Calculated properties

Task: estimate the r2SCAN result for Zr₃Ta₃Ir₂ (No. 155).
Answer: volume 18.3 Å³/atom